DFT results

| Formula | Space group | Case | Functional | Result |
|---|---|---|---|---|
| Ni3In7 | Im-3m | neutral indium vacancy (VIn) (4-fold site), 40 atoms/cell | DFT-r2SCAN | density of states within about 0.4 eV of the Fermi level 0.360 states/eV per atom |
| ScOCl | Pmmn | sheet, 2 layers | r2SCAN+rVV10 | ionization energy 8.7 eV |
| Th2Pd2In | P4/mbm | (100) surface, 15.6 Å film | HSE03 | calculated band gap 0.0 eV |
| Sc2TiNbGe2 | P-4m2 | - | r2SCAN+SOC | volume 19 Å³/atom |
| Pd2SnP | Pnma | - | DFT-PBEsol | density of states within about 0.4 eV of the Fermi level 0.304 states/eV per atom |
| BaCdBiF | - | thin (100)-oriented layer, film thickness ~9 Å, plane indexed on the ordered lattice | HLE16 | electron affinity 2.6 eV |
| (100) MgLaIrGe2 surface | I-4m2 | 12.5 Å thick film | DFT-PBEsol | density of states within about 0.2 eV of the Fermi level 0.556 states/eV per atom |
| (100) RhPt8Al2 surface | C2/m | 13.3 Å thick film | DFT-r2SCAN | mean distance to the nearest neighbour 2.588 Å; distance between the film's outermost nuclei 12.01 Å; shortest distance between two atoms 2.493 Å |